1. monoclinic Ag2S4SiZn (space group Pc): a fit to the RPA's screening (on r²SCAN's bands) reciprocal screening length 1.28 Å⁻¹
2. C40 CrSi2 (space group P6222): a fit to the RPA's screening (on r²SCAN's bands) reciprocal screening length 1.50 Å⁻¹
3. HP-Bi2O3 (space group P31c): a fit to the RPA's screening (on r²SCAN's bands) reciprocal screening length 1.31 Å⁻¹
4. orthorhombic HgTe4Zn3 (space group Pmn2_1): a fit to the RPA's screening (on r²SCAN's bands) reciprocal screening length 1.15 Å⁻¹
5. triclinic GeHf3O12Sr4 (space group P-1): a fit to the RPA's screening (on r²SCAN's bands) reciprocal screening length 1.44 Å⁻¹
6. rhombohedral CaGeSe2 (space group R-3m): a fit to the RPA's screening (on r²SCAN's bands) reciprocal screening length 1.22 Å⁻¹
7. triclinic Ag3Cu3P2S8 (space group P1): a fit to the RPA's screening (on r²SCAN's bands) reciprocal screening length 1.30 Å⁻¹
8. wurtzite-derived MoN4Zn3: a fit to the RPA's screening (on r²SCAN's bands) reciprocal screening length 1.39 Å⁻¹